| compound | space group | system | functional | d_min(P-Ti) [Å] | d_min(P-Si) [Å] |
|---|---|---|---|---|---|
| TiSi2 | Fddd, no. 70 | phosphorus in an interstitial position (P_i), alternative low-energy site, P kicks out a host Si atom and occupies its site, coordinated by 5 Ti and 6 Si, 0.00 Å from the nearest ideal Si position, with host Si displaced off-lattice | r2SCAN | 2.51 | 2.53 |